Computed values

Crystal & Space group & Case & Method & Remark & Result \\
\hline
Mo_Al substitutional defect at the Σ9 (221)[1-10] symmetric tilt GB in NiAl (CsCl type) & - & site of lowest segregation energy, one solute atom per 0.74 nm² & r²SCAN & - & nearest Ni neighbor distance of the Mo solute 2.47 Å; nearest Al neighbor distance of the Mo solute 2.65 Å; net Bader charge of the Mo solute 0.15 e; Hirshfeld spin moment of the Mo solute 0.00 μB; atomic volume of the Mo solute (Voronoi) 13.3 Å³ \\
amorphous Ga2O3 & - & O atom (neighbours Ga at 1.89 Å (which has 4 O), Ga at 1.93 Å (4 O), Ga at 1.98 Å (4 O); 2.02 Å from the defect) at an O vacancy (charge +2; the missing O was bonded to 3 Ga; nearest metals Ga at 2.3 Å, Ga at 2.3 Å, Ga at 2.5 Å, Ga at 3.1 Å and Ga at 3.1 Å) & r²SCAN & such values missed their lab check; a learned potential made the glass & ¹⁷O QCC (C_Q) 5.15 MHz; quadrupolar asymmetry 0.60 \\
amorphous In-Ga-Zn-O (In:Ga:Zn = 1:3:2) & - & O atom (neighbours Ga at 1.93 Å (which has 5 O), Ga at 1.99 Å (5 O), Ga at 2.03 Å (4 O), In at 2.28 Å (5 O); 2.35 Å from the defect) at an O vacancy (charge 0; the missing O was bonded to 1 In and 2 Ga; nearest metals Ga at 1.6 Å, Ga at 1.8 Å, In at 2.5 Å, Ga at 3.0 Å and Zn at 3.2 Å) & r²SCAN & not checked against measurements; a learned potential made the glass; with the core hole its sign may differ & O 1s binding energy shift without final-state effects, relative to the O average in the defect-free film 0.50 eV; defect-induced initial-state shift in the O 1s binding energy of the same atom 0.46 eV \\
monoclinic Ga1 In1 O4 Zn1 & P2/m & Li_Zn-Sn_Ga associate, Ga and Zn ordered in rows, charge +1, spin 1/2, about C1 symmetry, nucleus: Zn with 4 O at 1.92 to 1.97 Å, 2.57 Å from the atom with the most spin & HSE & the isotropic part lacks core polarization & isotropic hyperfine coupling constant of ⁶⁷Zn -14.7 MHz; ⁶⁷Zn anisotropic hyperfine constant b (A∥ = a + 2b) 1.64 MHz \\
amorphous In-Zn oxide (In:Zn = 5:1) & - & O atom (bonded to 4 In; 3.34 Å from the defect) at an O vacancy with one H 2.3 Å away (charge -1; as H on metal; the missing O was bonded to 1 In and 2 Zn; the metals nearest to the vacant site are Zn at 1.5 Å, Zn at 1.6 Å, In at 1.8 Å, In at 3.0 Å and In at 3.7 Å) & LAK on r²SCAN geometries & such values missed their lab check; a learned potential made the glass; it may ionize in a larger cell; metals trap two of the electrons, and in HSE06 such forms are almost never as stable as charge +1 & ¹⁷O QCC (C_Q) 1.89 MHz \\
monoclinic HfO2 & P21/c & C_O-W_Hf associate, q = -2, S = 1, 4-coordinate O site, mean O–Hf distance 2.20 Å, near-C1 symmetry & r²SCAN on HSE06 geometries & - & N↑ − N↓ summed over all C atoms 0.09 electrons; N↑ − N↓ summed over all Hf atoms 0.19 electrons; N↑ − N↓ summed over all O atoms 0.38 electrons; N↑ − N↓ summed over all W atoms 1.34 electrons \\
amorphous In-Ga mixed oxide with a molar In-to-Ga ratio of 1:2 & - & O atom (bonded to 2 In and 1 Ga at 1.82 to 2.20 Å), defect-free, melt-quenched sample 7 & r²SCAN with semicore states & such values missed their lab check; a learned potential made the glass & ¹⁷O QCC (C_Q) 5.60 MHz \\
2H-WSe2 & - & N_Se-P_Se associate, 2H polytype, at the measured lattice, charge 0, C1 symmetry, local vibrational mode: the 3rd highest of 7 & r²SCAN & - & KE(defect N)/KE(mode) 0.96; fraction of the mode's kinetic energy on a W atom 2.02 Å from the defect's N atom 0.02; vibration angle of the defect's N atom with respect to the c-axis 75 ° \\
clean RuAl(110) surface & - & surface Ru atom (bonded to 6 Al and 4 Ru, and to Ru of the adsorbate; 0.1 Å above the adsorbate-free surface's top heavy atom; Ru-Al 2.56 to 2.66 Å, Ru-Ru 2.97 to 3.07 Å, Ru-adsorbate Ru 2.35 Å) beside intact adsorbed (benzene)(1,3-cyclohexadiene)ruthenium, adsorbate coverage of 1.00 per nm² & r²SCAN on r²SCAN+rVV10 geometries & partly dissociated, with a bond stretched by over 18%; at best metastable, as a reacted form is lower & Bader atomic charge q(Ru) in the electronic ground state -1.53 e; Bader charge on core-ionised Ru, counting the hole's positive charge -1.46 e \\
single added Rh atom in borophosphosilicate glass of composition B:P:Si = 3:2:14 & - & average of the lowest-energy sites of the cells & r²SCAN+rVV10 on r²SCAN geometries & not checked against measurements; the glass is a bond-switching model & (+2/+1) thermodynamic transition level above the valence band edge 0.62 eV; (+1/0) thermodynamic transition level above the valence band edge 3.19 eV; (0/-1) thermodynamic transition level above the valence band edge 3.66 eV \\
Si(100)-(2×1) with two Cl atoms per dimer, one at each end & - & C atom (in C13H17HfO; bonded to 3 H and O) of reacted Hf(MeCp)2Me(OMe) (split into C13H17ClHfO (with Cl from the slab, with no bond to the surface) and CH3 (on Si)), adsorbate coverage of 0.42 per nm² & r²SCAN+rVV10 & other products may be lower & shortest C–H bond 1.09 Å; largest bonded C–H distance 1.10 Å; bond length d(C-O) 1.40 Å; Δz above the uppermost heavy atom of the adsorbate-free surface 6.2 Å \\
an As vacancy near the interface of HfO2 on Ga-terminated GaAs(001) & - & 4.7 Å into the GaAs from interface 1, the upper cation-terminated (001) face of GaAs against HfO2, at a site bonded to 4 Ga & r²SCAN & one site in one model; not converged with the cell's size; the same calculation in HSE06 missed its lab check & effective correlation energy U_eff at charge state 0 0.00 eV \\
bare Rh(111) & - & ordered monolayer of the phosphonic acid C10H6F17O3P (R-PO(OH)2 → RPO3* + H2, R = 1H,1H,2H,2H-perfluorodecyl), 2.68 molecules per nm², 1 per cell & r²SCAN+rVV10 on rev-vdW-DF2 geometries & this kind of calculation missed its lab check; such changes were mostly too negative & WF shift vs. uncoated substrate 1.11 eV \\
gaseous BEtCl2 & - & name: dichloro(ethyl)borane & binary-encounter-Bethe (BEB) theory on G0W0 levels//ωB97X-D3(BJ) & not checked against measurements & total electron impact ionisation cross-section at 12 eV 0.0772 Å²; total electron impact ionisation cross-section at 15 eV 1.51 Å²; total electron impact ionisation cross-section at 20 eV 4.95 Å²; total electron impact ionisation cross-section at 30 eV 9.80 Å²; total electron impact ionisation cross-section at 50 eV 13.7 Å²; total electron impact ionisation cross-section at 70 eV 14.4 Å² \\
amorphous Ga-Zn mixed oxide with a molar Ga-to-Zn ratio of 1:5 & - & Zn atom (bonded to 4 O; 3.91 Å from the defect) (the higher in coupling of 2 such) at an O vacancy holding two H (charge +2; as one H on metal and a hydroxyl; the missing O was bonded to 4 Zn; nearest metals Zn at 1.9 Å, Zn at 2.0 Å, Zn at 2.4 Å, Zn at 2.7 Å and Zn at 3.5 Å) & HSE06 on r²SCAN geometries & such values missed their lab check; a learned potential made the glass & ⁶⁷Zn quadrupole coupling constant (C_Q) 33.8 MHz \\
the gas-phase protolysis TaH2(CH3)Cl2 + H2 → TaH3Cl2 + CH4 & - & - & ωB97X-D3(BJ) & - & r(Ta–C) of the reacting bond in the first reactant 2.12 Å; Mayer's bond order for the reacting tantalum-carbon bond in the first-listed reactant 1.11; Hirshfeld partial charge on the Ta atom of the first reactant 0.59 e; length of the reacting H–H bond in the second reactant 0.76 Å; Mayer bond index of the reacting H–H bond of the second reactant 1.00 \\
amorphous In-Ga-Zn-O (In:Ga:Zn = 1:2:1) & - & O atom (bonded to 2 Ga and 1 Zn; 2.63 Å from the defect) at an O vacancy holding two H (charge 0; as two H on metals; the missing O was bonded to 2 Ga and 1 Zn; nearest metals Ga at 1.7 Å, Zn at 2.6 Å, Ga at 2.6 Å, Ga at 3.1 Å and Ga at 3.1 Å) & r²SCAN & not checked against measurements; a learned potential made the glass; includes a lasting rearrangement of the glass; with the core hole its sign may differ & O 1s binding energy shift without final-state effects, relative to the O average in the defect-free film 0.20 eV; defect-induced initial-state shift in the O 1s binding energy of the same atom 0.12 eV \\
aqueous conversion of [Ba(C6H4O2)(H2O)6] (distorted dodecahedral, singlet, ligand bound by 2 phenolic O) to [Ba(C6H4O2)(H2O)5] (capped trigonal prismatic, singlet, ligand bound by 2 phenolic O) & - & balanced by liquid water; ligand, in any protonation state: catecholate & r²SCAN-D4/SMD//B3LYP-D4 with no outer waters & not checked against measurements & standard Gibbs free energy change at 25 °C -0.7 kJ/mol \\
the reaction SiHI2* → SiI2* + H* on Si-terminated Mo3Si(110) precovered with 5.9 O per nm² & - & 1.35 nm² cell & harmonic transition-state theory on optB88-vdW//rev-vdW-DF2 & the same calculation in rev-vdW-DF2 missed its lab check on clean surfaces' barriers; the layer rearranges into a higher form than its reference, and a lower one may exist; an adsorbed state may be short-lived & log10 k_b (s⁻¹ per site, unit coverages) at 300 °C 9.0 \\
near-interface Ge dangling-bond defect backed by one Ge and two Si at SiO2 on relaxed Si0.75Ge0.25(001) & - & 0.9 Å into the Si0.75Ge0.25 from interface 1, total charge 0, reaction: Ge• + H2O → Ge-OH + H & HSE & one path at one site in one model; the released atom ends up bonded, not free; an end point may not be fully relaxed; not checked against measurements & activation energy of the forward reaction 0.90 eV; backward barrier 0.70 eV; reaction energy 0.20 eV \\
Ir in place of one Si atom 4.5 Å below the Si-terminated IrSi(011) surface & - & axes b < a < c & RPBE on rescaled rev-vdW-DF2 geometries & the same calculation in rev-vdW-DF2 missed its lab check on pure metals; a whole plane shifted sideways, so it may depend on the slab's size & substitution energy of Ir for Si relative to bulk Ir and bulk Si 3.06 eV \\
a-Nb2O5 & - & reaction Nb-O + H2S → Nb-SH + H-O of one molecule with one Nb-O bond, for cleavage of one 3.39 Å bond selected for a low transition-state energy, where the attacked Nb has 5 O neighbors and the departing O has 2 Nb neighbors, with angles of 113° and 134° to the bond at that O & r²SCAN on r²SCAN+rVV10 geometries & barely checked against measurements; a learned potential made the glass; other bonds change too; probably about 0.2 eV too low, to judge by coupled cluster on molecules; the search is unsure in glasses with a metal; the attacked bond doesn't fully break; a higher saddle may lie on the way & E_a (from the molecule's lowest state next to the bond) 0.23 eV \\
MgZnO2 (Pmc21) with Hf on 6.25% of the Mg sites (1.3×10²¹ cm⁻³) & - & ordered alloy, periodic array of neutral dopants, at the undoped r2SCAN lattice, no spin-orbit coupling & LAK on r²SCAN geometries & not checked against measurements & number of conduction-band electrons per donor 2 \\
amorphous In-Ga-Zn-O (In:Ga:Zn = 2:1:1) & - & 18 O atoms (those within 4 Å of the defect) at an O vacancy holding two H (charge 0; as two H on metals; the missing O was bonded to 3 In; nearest metals In at 1.9 Å, In at 2.1 Å, In at 2.3 Å, In at 3.1 Å and Ga at 3.4 Å) & r²SCAN & not checked against measurements; a learned potential made the glass & mean initial-state chemical shift in O 1s binding energy with respect to the same sites in the defect-free host 0.03 eV \\